Crystal & Symmetry & System & Method & Remark & Result \\
\hline
clean Cu(111) vs. amorphous TiO$_2$ with 4.1 OH/nm² & - & initial uptake of Hf(NO3)4 with no inhibitor, precursor at 10 Pa & transition-state theory on optB88-vdW//r2SCAN+rVV10 (no better than guessing on published processes) & r2SCAN+rVV10 missed its lab check on sticking probabilities; first steps on ideal surfaces, not a film's selectivity; one patch of a glass that a learned potential made; this approach missed its lab check on selectivity; uptake on Cu(111) may be too high & log10 of the Cu(111)/TiO$_2$ uptake rate ratio at 150 °C 0.0; log10 of the Cu(111)/TiO$_2$ uptake rate ratio at 250 °C 0.1; log10 of the Cu(111)/TiO$_2$ uptake rate ratio at 350 °C 0.2 \\
Pt & Fm$\bar{3}$m & unsupported Ø 0.44 nm nanowire with [111] axial orientation, made, 7 atoms per repeat, 300 K, current along the wire & PBEsol & not checked against measurements & ballistic conductance G$_b$ 2.20 G₀; conductance per unit cross-section in the ballistic limit 1.10 ×10¹⁵ S/m²; ballistic G/A as a fraction of the bulk value 0.522; relative conductivity σ/σ$_{bulk}$ (constant-τ approximation, same τ for both) 0.368; percentage of ballistic conductance carried by majority-spin electrons 68 % \\
RuAl(110) with 4.0 Cl per nm² on its terrace & - & etch step *AlCl + *Cl → AlCl2(g) (the Al is an adatom, and takes Cl from the terrace), 1.00 nm² cell & rev-vdW-DF2//r2SCAN+rVV10 & not checked against measurements; its electronic state is in doubt; r2SCAN+rVV10's magnetism here may be an artefact & activation energy E$_a$ 0.32 eV; reverse activation energy from the adsorbed products 0.14 eV \\
non-crystalline InGaZnO$_4$ formed by cooling at 3 kelvin per picosecond & - & Ga atom (bonded to 5 O; 2.67 Å from the defect) at an O vacancy (charge 0; the missing O was bonded to 1 In, 1 Ga and 2 Zn; nearest metals Zn at 1.4 Å, Zn at 1.7 Å, In at 2.3 Å, Ga at 2.7 Å and Ga at 3.1 Å) & LAK on r2SCAN geometries & such values missed their lab check; a learned potential made the glass; includes a lasting rearrangement of the glass & ⁷¹Ga C_Q 15.2 MHz \\
SiO$_2$-capped Si$_{0.75}$Ge$_{0.25}$(110) pseudomorphically strained to silicon & - & O atom (bonded to 2 Si at 1.61 Å with an angle of 142°; 4.1 Å from the defect's centre; 3.6 Å into the amorphous SiO2 from the interface) at a Si dangling bond (backed by three O) (charge 0; spin moment 1 μB; 4.3 Å into the amorphous SiO2 from the interface) in a stack & HSE06 ΔSCF & atoms' shifts narrowly missed their lab check; one small model of the interface; the mean of any spin-split line & O 1s binding energy shift relative to the average inside the defect-free amorphous SiO$_2$ -0.15 eV \\
gas-phase reaction SnH3(iBu) → SnH4 + Me2C=CH2 & - & - & ωB97M(2)//PBE0-D3(BJ) & not checked against measurements & ΔH$_{rxn}$ at 298 K 87.9 kJ/mol \\
surface-hydroxylated m-ZrO$_2$($\bar{1}$11) (4.5 OH_br/nm²) & - & surface Zr atom (bonded to 6 O, and to O of the adsorbate; 1.6 Å below the adsorbate-free surface's top heavy atom) beside intact adsorbed Mo(CO)6, coverage 0.75 per nm² & r2SCAN ΔSCF on r2SCAN+rVV10 geometries & its lab check passed, but had no case like this; its calibration, in a metal, may not carry over; less sure for a transition metal in a compound & Zr 3d5/2 XPS binding energy referred to the vacuum level of the surface before adsorption and calibrated to a single measured peak 185.90 eV \\
rutile TiO2 with 2 Y for Ti and 1 O vacancy in 8 formula units & - & lowest arrangement found, (110) film clamped to the lattice of MoO2, space group P1, the ideal rutile cell's axes a ≤ b & PBEsol on r2SCAN+rVV10 geometries & not checked against measurements; the rutile cell is partly reconstructed; functionals give different space groups; for one orientation of the dopants & ⟨Z*$_{aa}$⟩ of Ti 4.40 e; mean Born charge of titanium in the b direction 4.62 e; mean cc component of the Born effective charge tensor of Ti 5.64 e; ⟨Z*$_{aa}$⟩ of Y 3.94 e; mean Born charge of yttrium in the b direction 3.98 e; mean cc component of the Born effective charge tensor of Y 3.70 e \\
EDA-assisted Si–Si hydrolysis step in aqueous silicon etching (cluster model Si(SiH$_3$)$_2$(OH)-SiH$_3$) & - & 3 further explicit waters, etchant at 1 mol/L, associative path & ωB97M-V/C-PCM//B3LYP-D4 & this method missed its lab check; the change with temperature is unreliable & common logarithm of the transition-state theory (TST) rate per bond per second in 1 molar etchant at 80 °C 4.0 \\
isolated neutral C–Pd diatomic system & - & lowest electronic state found, relative to the separate atoms & scalar-relativistic CCSD(T) & not checked against measurements & interatomic potential at 1 Å 29.09 eV; interatomic potential at 1.1 Å 14.87 eV; interatomic potential at 1.2 Å 6.542 eV; interatomic potential at 1.3 Å 1.626 eV; interatomic potential at 1.4 Å -1.224 eV; interatomic potential at 1.5 Å -2.781 eV \\
Al(N(CH$_3$)$_2$)2Cp(ads) on aluminum/nickel-terminated NiAl(110) & - & - & detailed balance with unit sticking on rev-vdW-DF2 & this method missed its lab check on binding energies & log10(k$_{des}$/s⁻¹) at 200 °C -4.7; log10(k$_{des}$/s⁻¹) at 300 °C -0.2; log10(k$_{des}$/s⁻¹) at 400 °C 2.8 \\
HCl adsorbed on Ge(100)-(2×1), with one Cl on each dimer atom & - & coverage 0.78 per nm², intact & r2SCAN+rVV10 & - & closest nonbonded contact between adsorbate H and surface Cl 2.80 Å; largest change in d(Cl–H) from the free to the adsorbed molecule 0.004 Å \\